Simulation summary

Q: What does r2SCAN+rVV10 give for Rb3Bi2Br9 in C2?
A: The volume per atom is 36.2 Å³/atom.

Task: estimate the DFT (r2SCAN) result for NaTl2BiF6 in Fm-3m.
Answer: ion-clamped dielectric constant (r²SCAN) 2.99